First-principles data

SrPd2GeP in I4mm
functional: RPA@r²SCAN
formation energy from the elements: -0.8 eV/atom

C6H4BClF3PO2 in C2/c
functional: r²SCAN+D3(BJ)
formation energy from the elements: -0.8 eV/atom

ordered Ca2Sn0.5Si0.5O4 in Cmmm
functional: r²SCAN+rVV10
remark: doubtful: it includes the strain energy of another functional's geometry
formation energy from the elements: -3.0 eV/atom

BaCaSbBr in R-3m
functional: hybrid DFT (HSE06)
remark: doubtful: it includes the strain energy of another functional's geometry
formation energy from the elements: -1.7 eV/atom

IrHgTe4 in P2/m
functional: SevenNet-0 (machine-learned potential)
formation energy from the elements: -0.2 eV/atom

lacunar spinel Ti4GaS8
functional: hybrid DFT (HSE06)
formation energy from the elements: -1.4 eV/atom

Cd3Mg2Se5 in Imm2
functional: DFT (r2SCAN)
formation energy from the elements: -1.0 eV/atom

Zr2CdAl in P4/mmm
functional: SevenNet-l3i5 (machine-learned potential)
formation energy from the elements: -0.4 eV/atom

Ca2Au4Zn3Ga in P-4m2
functional: DFT (r2SCAN)
formation energy from the elements: -0.5 eV/atom

CaVF5 in Immm
functional: DFT (PBEsol)
remark: not the ground state; doubtful: it relaxed to a cell whose proportions differ from the given one's by over 8%
formation energy from the elements: -3.3 eV/atom

TaAu2Pd in Pmmn
functional: DFT (r2SCAN)
formation energy from the elements: -0.2 eV/atom

Cr2Cu5Ni in I4/mmm
functional: r²SCAN+rVV10
formation energy from the elements: 0.1 eV/atom

Rh2CoPb in I4/mmm
functional: vdW-DF2
formation energy from the elements: 0.2 eV/atom

Cs2Cu2ZrTe4 in P1
functional: DFT (r2SCAN)
formation energy from the elements: -0.8 eV/atom

Pt2Ni3Al5 in P4/mmm
functional: MACE-MPA-0 (machine-learned potential)
formation energy from the elements: -0.8 eV/atom

Ca3Al2In4 in C2/m
functional: DFT (r2SCAN)
formation energy from the elements: -0.4 eV/atom